{"formula": "gallium arsenide", "sg": "No. 216", "case": "Mn_Ga at the Ga core of the 90° Shockley partial dislocation, Burgers vector 1/6⟨112⟩, line along ⟨110⟩, glide plane (111), core structure: glide set, with the double-period reconstruction, one defect per 16.0 Å of line", "xc": "r²SCAN", "remark": "not checked against measurements", "charge transition level ε(0/-1) in the bulk, relative to the VBM [eV]": 0.11}
{"formula": "Si", "sg": "Fd-3m", "case": "interstitial Ta at the 30° Shockley partial, Burgers vector 1/6⟨112⟩, line along ⟨110⟩, glide plane (111), core structure: glide set, with its core atoms paired along the line, one defect per 15.4 Å of line", "xc": "r²SCAN", "remark": "not checked against measurements", "ε(+1/0) − E_VBM,bulk at the core [eV]": 0.37, "charge transition level ε(+2/+1) in the bulk, relative to the VBM [eV]": 0.13, "charge transition level ε(+1/0) in the bulk, relative to the VBM [eV]": 0.27, "charge transition level ε(0/-1) in the bulk, relative to the VBM [eV]": 0.65}
{"formula": "silicon carbide", "sg": "No. 186", "case": "P_Si at the C-core 90° Shockley partial in the basal plane, 4H polytype, Burgers vector 1/3⟨1-100⟩, line along ⟨11-20⟩, glide plane (0001), core structure: glide set, with the double-period reconstruction, one defect per 12.3 Å of line", "xc": "r²SCAN", "remark": "not checked against measurements", "ε(+1/-1) − E_VBM,bulk at the core [eV]": 2.11}
{"formula": "GaN", "sg": "P63mc", "case": "Ni on Ga's site at the threading edge (a-type) dislocation, Burgers vector 1/3⟨11-20⟩, line along [0001], glide plane (1-100), core structure: 5/7 ring, one defect per 10.4 Å of line", "xc": "r²SCAN", "remark": "not checked against measurements", "ε(+1/0) − E_VBM,bulk at the core [eV]": 1.25, "charge transition level ε(0/-1) in the bulk, relative to the VBM [eV]": 1.51}